Calculated properties

At the r2SCAN+D3(BJ) level, Sc3AuO6 [P-1] shows a mean electronic relative permittivity of 5.337 and a long-wavelength refractive index (mean over directions) of 2.310.
According to HLE16, beta-Al2TiO5 [Cmcm] has a mean electronic relative permittivity of 3.930 and a long-wavelength refractive index (mean over directions) of 1.982. Experimentally, it has a refractive index of 2.025 (at 589 nm, least principal value).
At the PBEsol+U level, delafossite CuGaO2 (2.5 GPa) shows a mean electronic relative permittivity of 5.194, a long-wavelength refractive index (mean over directions) of 2.279 and a birefringence (extraordinary less ordinary index) of -0.162.
At the r2SCAN+D3(BJ) level, LuAlNb2O8 [Cm] shows a mean electronic relative permittivity of 4.027 and a long-wavelength refractive index (mean over directions) of 2.007.
At the DFT-PBEsol level, ordered Mg0.25Cd0.75Se0.25S0.25Te0.5 [Pm] (remark: doubtful) shows a mean electronic relative permittivity of 7.344 and a long-wavelength refractive index (mean over directions) of 2.710.
According to DFT-PBEsol, Hg3Mg3ZnSe7 [R3] (remark: doubtful) has a mean electronic relative permittivity of 7.887 and a long-wavelength refractive index (mean over directions) of 2.808.
At the HLE16 level, ordered NaCaAs0.25P0.75 [P-43m] shows a mean electronic relative permittivity of 4.944, a long-wavelength refractive index (mean over directions) of 2.223 and a birefringence (extraordinary less ordinary index) of 0.000.
According to DFT-PBEsol, Zn4SSe2Te [Amm2] (remark: doubtful) has a mean electronic relative permittivity of 7.719 and a long-wavelength refractive index (mean over directions) of 2.778.
At the DFT-PBEsol level, Ba2AlNbO6 [P4/mmm] (remark: doubtful) shows a mean electronic relative permittivity of 5.322 and a long-wavelength refractive index (mean over directions) of 2.307.
According to SOGGA, ordered Mg0.5Zn0.5S0.75Se0.25 [P3m1] (uniaxial strain ε = +2% along [11-20]) has a mean electronic relative permittivity of 5.340 and a long-wavelength refractive index (mean over directions) of 2.311.
At the r2SCAN+D3(BJ)-ATM level, K3BO3 [P63/m] (on the lattice of Tl3BO3) shows a mean electronic relative permittivity of 2.139 and a long-wavelength refractive index (mean over directions) of 1.462.
According to DFT-r2SCAN, Al2Se5 [I4/m] has a mean electronic relative permittivity of 8.177 and a long-wavelength refractive index (mean over directions) of 2.860.